| Compound | Case | Method | Remark | Calculated bandgap energy (counting any defect levels) [eV] |
|---|---|---|---|---|
| Al0.67Sc0.33N in the zinc blende structure with As on 2.08% of anion sites | stress-free, one quasi-random Al32Sc16N47As cell | r2SCAN | the same calculation in HSE06 missed its lab check | 2.51 |